Compound, Symmetry, System, Theory, Remark, Result
MnFe2Ni9, "Cmmm, no. 65", "biaxial ε∥ = +1.6%, (001) plane", revTPSS, -, density of states within about 0.4 eV of the Fermi level 0.698 states/eV per atom; spin polarisation near the Fermi level -43.43 %; largest spin moment on one atom 3.406 μB
NbV3S8, "C2/m, no. 12", -, DFT (LDA), -, density of states within about 0.4 eV of the Fermi level 0.706 states/eV per atom; spin polarisation near the Fermi level 11.82 %; largest spin moment on one atom 0.571 μB
AuAlSb4O12, "P2/m, no. 10", "biaxial ε∥ = +0.8%, (010) plane", AM05, doubtful, density of states within about 0.4 eV of the Fermi level 0.098 states/eV per atom
FeMo2, "P-3m1, no. 164", "P-3m1-ordered, unlike-pair fraction 50%", vdW-DF-cx, -, density of states within about 0.4 eV of the Fermi level 0.781 states/eV per atom; spin polarisation near the Fermi level 14.01 %; largest spin moment on one atom 2.363 μB; energy relative to the P-3m1 order with 67% unlike pairs -15.36 meV/atom